Simulation summary

According to PBEsol+DMFT at 600 K, paramagnetic, Sr2TiVO6 (Fm-3m, No. 225) (double counting: following, kelvin: 600) has a paramagnetic DMFT band gap of 0.3 eV, a maximum persistent local moment μ_loc (one Cartesian component, paramagnetic DMFT) of 0.9 Bohr magnetons and a maximum instantaneous local moment along a single axis (DMFT) of 1.55 Bohr magnetons.
At the r2SCANh level, KNaLaTaO5 (P4/nmm, No. 129) shows a calculated smallest valence-to-conduction band separation at the same k-point of 5.00 eV, a calculated energy gap including spin-orbit interaction of 4.93 eV, a ρ of 5.53 g/cm³ and an E_hull (compound itself excluded from the hull) of -22 meV per atom.
At the GGA-PBE level, Li5Tl2 (R-3m, No. 166) shows an E_form of -0.24 eV/atom.
At the r²SCAN level, AgOCN (P2_1/m, No. 11) shows a ρ of 4.19 g/cm³, an E_hull (compound itself excluded from the hull) of 231 meV per atom and a cohesive energy (E_coh) of 4.81 eV/atom. As measured, it has a density of 4 g/cm³ (293 K).
At the HSE level, RbMgCl3 (P6_3/mmc, No. 194) shows a calculated band gap Eg of 6.45 eV.
At the r²SCAN level, Ra3CoO4 (R-3c, No. 167) shows a ρ of 8.19 g/cm³ and a cohesive energy (E_coh) of 4.83 eV/atom.
At the GGA-PBE level, Nb4Ni6Sn5 (I-4, No. 82) shows a total magnetic moment per atom of 0.00 Bohr magnetons per atom.
According to r2SCAN+rVV10, MnSe2 (Pnnm, No. 58) has a largest local moment of 4.27 Bohr magnetons, a saturation magnetic polarisation Js of 0.00 T and a lowest energy among non-FM spin configurations, referenced to FM of -40 meV per magnetic atom. In experiments on MnSe2 (P-3m1), the saturation moment per atom is 1.3 μB (monolayer, film, approximate, MBE-grown on GaSe-seeded GaAs). In experiments on MnSe2 (pyrite, Pa-3), the ordered moment is 5 μB (for Mn).
According to r2SCAN+U, La2FeMoO8 (I-4, No. 82) has a total magnetic moment per atom of 0.33 Bohr magnetons per atom.
At the r²SCAN level, Lu2HfO4S (Cmc21) shows a mean atomic volume of 13.8 Å3/atom.
At the GGA-PBE level, NiSbS (P2_13, No. 198) shows a total magnetic moment per atom of 0.00 Bohr magnetons per atom.
According to r2SCAN+rVV10, TlGeBr3 (Pnma, No. 62) has a mean atomic volume of 30.7 Å3/atom.
According to r²SCAN, V4W3Re5 (P4/mmm) has a mean atomic volume of 14.4 Å3/atom.
According to r2SCAN+U+rVV10, AgFeOBr2 (Pca2_1, No. 29) has a mean atomic volume of 23.8 Å3/atom.
According to GGA-PBE, BaLa2NiO5 (P4/mbm, No. 127) has an E_form of -2.69 eV/atom.
According to r²SCAN, ordered MnCoGe0.5Si0.5 (Pmc2_1, No. 26) has a ρ of 7.28 g/cm³, an E_hull (compound itself excluded from the hull) of 37 meV per atom, a cohesive energy (E_coh) of 4.42 eV/atom and a total density of states (TDOS) at EF of 0.15 per eV per atom.
At the r²SCAN level, Sc4(SO4)5(S2O3) (P1) shows an E_form of -2.15 eV/atom.
According to rev-vdW-DF2, Tl3Zr2Br9 (P6_3/m, No. 176) has a calculated band gap Eg of 0.50 eV.
According to r²SCAN, CaMgPb (Pnma, No. 62) has a mean atomic volume of 27.7 Å3/atom.
At the r2SCANh level, Ba2CaTeO6 (Fm-3m) shows a calculated smallest valence-to-conduction band separation at the same k-point of 5.22 eV, a calculated energy gap including spin-orbit interaction of 5.22 eV, a ρ of 6.06 g/cm³ and an E_hull (compound itself excluded from the hull) of -95 meV per atom. Measurements on it find a density of 6.04 g/cm³ (perovskite-type, X-ray density).
At the r2SCAN+rVV10 level, NaLi2WO3F3 (P2_1/m, No. 11) shows a bulk modulus of 58 GPa.
At the GGA-PBE level, MnTa3O6 (Immm, No. 71) shows a total magnetic moment per atom of 0.00 Bohr magnetons per atom.
At the r2SCANh level, NaLi2MgAlS4 (P2_1, No. 4) shows an E_form of -1.52 eV/atom.
At the r2SCAN, from the Fermi surface level, CoTiNb2S6 (P6_322, No. 182) shows a ⟨ħω_p⟩ of 1.92 eV.